* a-In–Ga–Zn–O with cation ratio In:Ga:Zn = 4:2:3, Zn atom (bonded to 4 O; 3.77 Å from the defect) at interstitial H (charge -1; as a hydroxyl; nearest metals Zn at 2.4 Å, In at 2.7 Å, In at 2.8 Å, In at 2.8 Å and Ga at 3.4 Å): LAK on r²SCAN geometries (remark: such values missed their lab check; a learned potential made the glass; it may ionize in a larger cell; metals trap two of the electrons, and in HSE06 such forms are almost never as stable as charge +1; includes a lasting rearrangement of the glass; the sign means little, as η is near 1) ⁶⁷Zn quadrupole coupling constant (C_Q) -14.3 MHz
* WCl₆* dissociation into WCl₅* and Cl* on the Si-terminated (112) surface of tetragonal WSi₂ with 4.8 preadsorbed I atoms per nm², in-plane cell area 1.24 nm²: optB88-vdW//rev-vdW-DF2 (remark: the same calculation in rev-vdW-DF2 missed its lab check on clean surfaces' barriers; the layer rearranges into a higher form than its reference, and a lower one may exist; the saddle has no imaginary mode on a rigid slab) ETS − EIS, with the adsorbed reactant as initial state 0.25 eV
* reactant complex of the gas-phase oxidative addition Rh(hfac)(CO) + CH3CH2I → Rh(C2H5)(hfac)I(CO), singlet; hfac: hexafluoroacetylacetonate: ωB97X-D3(BJ) length of the C–I bond that is cleaved in the reaction 2.13 Å, MBO of the C–I bond that breaks in the reaction 1.00, d(Rh–C) for the bond formed by the reaction 3.61 Å, Rh-C MBO (bond formed on reaction) 0.00, d(Rh–I) for the bond formed by the reaction 2.57 Å, Rh-I MBO (bond formed on reaction) 0.68
* borosilicate glass with four B to 15 Si (modelled as Si30B8O72), reaction B-O + HCl → B-Cl + H-O of one molecule with one B-O bond, at one 1.36 Å bond picked as typical, with the attacked B bonded to 3 O, and the leaving O to 1 B and 1 Si at an angle of 149° to the bond: r²SCAN+rVV10 (remark: the glass is a bond-switching model; the attacked bond doesn't fully break) computed Eg (Γ point, TS) 5.38 eV, computed supercell band gap at Γ in the product state 5.51 eV
* h-BN, beryllium-on-boron substitution next to a nitrogen antisite on the boron site, at the measured lattice, charge -1, atom: N with 2 B at 1.40 Å and 1 Be at 1.54 Å, 1.5 Å from the defect: r2SCAN ground-state Bader charge of N -2.25 e, shift in the QTAIM atomic charge of N from its value in the defect-free crystal -0.03 e
* monoclinic ZrO2 in P21/c, C on O's site next to Ge on Zr's site, charge -1, spin 1/2, on the O site with 4 Zr at a mean 2.21 Å, about C1 symmetry, nucleus: Zr with 6 O at 2.07 to 2.29 Å and 1 C at 2.50 Å, 2.5 Å from the atom with the most spin: r²SCAN on HSE06 geometries (remark: this charge is never the stable one; the isotropic part is numerically unsure by about 3 MHz; the isotropic part lacks core polarization; in a test radical the isotropic part was over 25% off the all-electron value) ⁹¹Zr Fermi contact term A_iso -5.32 MHz
* oxidation of the Ge–Si bond in the SiGe cluster model Ge(SiH₃)₂(OH)-SiH₃ by H₂O₂ in aqueous solution, stepwise oxidation mechanism, 3 additional explicit waters, etchant concentration 1 mol/L: LC-ωPBE-D3(BJ)/SMD//B3LYP-D4 (remark: this method missed its lab check; no saddle was found, so a constrained structure stands in for it) Gibbs free energy of TS3 (Ge-Si bond cleavage) relative to the separated reactants at 25 °C 85.3 kJ mol⁻¹
* orthorhombic HfO₂ in Pca2₁, no. 29, titanium-on-hafnium substitution next to interstitial hydrogen, charge +1, C1 symmetry, local vibrational mode: the 3rd highest of 3, a bend or wag of H across its bond to O: r2SCAN fraction of the mode's kinetic energy localized on the defect's H atom 0.88, fractional contribution to the kinetic energy of the mode from one oxygen atom located 0.98 Å from the defect hydrogen 0.04, mode KE fraction on one Ti (2.29 Å from defect H) 0.02